1. GaNi$_{2}$P (001) (P2$_{1}$/c), 7.8-Å-thick slab: r2SCAN surface energy σ 1.8 J/m2
2. ordered Cd$_{0.5}$Zn$_{0.5}$S (110) (I$\bar{4}$2d), 4.0-Å-thick slab: MACE-MPA-0 (machine-learned potential) surface energy σ 0.3 J/m2
3. Al$_{3}$Pd$_{2}$PtZr$_{3}$ (10$\bar{1}$0) (P$\bar{6}$2m), 17.9-Å-thick slab: HSE06 (remark: doubtful: it includes the strain energy of another functional's geometry) surface energy σ 2.0 J/m2
4. TaNbC2 (I41/amd), (101) surface, 8.0 Å film: HSE06 (remark: doubtful: it includes the strain energy of another functional's geometry) surface energy σ 2.5 J/m2
5. TiNa$_{2}$TeO$_{6}$ (11$\bar{2}$0) (R$\bar{3}$), 5.4-Å-thick slab: LDA (remark: doubtful: it includes the strain energy of another functional's geometry) surface energy σ 1.1 J/m2
6. ZnMg$_{2}$N$_{2}$ (100) (I4/mmm), 9.4-Å-thick slab: PBEsol surface energy σ 1.7 J/m2
7. Cr$_{5}$V$_{4}$ (110) (I4/mmm), 6.1-Å-thick slab: r2SCAN surface energy σ 3.2 J/m2
8. LiNbO3-type ReLiO$_{3}$ (11$\bar{2}$0), 10.1-Å-thick slab: r2SCAN surface energy σ 1.3 J/m2
9. GaCu$_{2}$Mn (110) (Fm$\bar{3}$m), 8.3-Å-thick slab: HSE06 (remark: doubtful: it includes the strain energy of another functional's geometry) surface energy σ 1.2 J/m2
10. Al$_{2}$Ag$_{2}$Co (100) (I4mm), 11.8-Å-thick slab: PET-OMat-S (machine-learned potential) surface energy σ 1.2 J/m2
11. Y$_{3}$Se$_{2}$ (11$\bar{2}$0) (R$\bar{3}$c), 13.7-Å-thick slab: PET-OMAD-S (machine-learned potential) surface energy σ 0.8 J/m2
12. Hf3CoGe2 (Pnma), (001) surface, 15.4 Å film: HSE06 (remark: doubtful: it includes the strain energy of another functional's geometry) surface energy σ 2.0 J/m2
13. hafnium diantimonide (010) (Pnnm), 18.7-Å-thick slab: HISS (remark: doubtful: it includes the strain energy of another functional's geometry) surface energy σ 1.0 J/m2
14. AgNiZr$_{4}$ (101) (P4/mcc), 4.1-Å-thick slab: r2SCAN surface energy σ 1.7 J/m2
15. Na2AuCoO4 (Amm2), (010) surface, 9.0 Å film: r2SCAN+rVV10 (remark: not the ground state) surface energy σ 0.4 J/m2
16. ZnCd$_{4}$S$_{4}$Se (11$\bar{2}$0) (R3m), 4.1-Å-thick slab: r2SCAN surface energy σ 0.4 J/m2
17. NiMg$_{2}$Si (11$\bar{2}$0) (P6$_{3}$/mmc), 8.2-Å-thick slab: MS-PBEl (remark: doubtful: it includes the strain energy of another functional's geometry) surface energy σ 1.1 J/m2
18. Mo$_{2}$V (001) (P2$_{1}$/m), 14.9-Å-thick slab: HISS (remark: doubtful: it includes the strain energy of another functional's geometry) surface energy σ 3.3 J/m2
19. ZnHgSSe (110) (P222$_{1}$), 4.1-Å-thick slab: HSE06 surface energy σ 0.2 J/m2
20. MnTa$_{2}$ (001) (I4/mmm), 9.7-Å-thick slab: MS-B86bl (remark: doubtful: it includes the strain energy of another functional's geometry) surface energy σ 3.2 J/m2
21. Ga$_{2}$NP (110) (Pmc2$_{1}$), 12.1-Å-thick slab: r2SCAN surface energy σ 0.7 J/m2
22. InTi$_{8}$ (001) (I4/mmm), 7.8-Å-thick slab: HSE06 (remark: doubtful: it includes the strain energy of another functional's geometry) surface energy σ 1.9 J/m2
23. TiBiSe2 (P-6m2), (11-20) surface, 3.5 Å film: r2SCAN surface energy σ 0.6 J/m2
24. VNbB (001) (I4/mmm), 19.5-Å-thick slab: r2SCAN+D3(BJ) surface energy σ 3.7 J/m2